* Fe2CO [No. 166], spins antiparallel between neighbouring (11-20) planes: DFT (PBEsol) net magnetic moment 0.00 μB/atom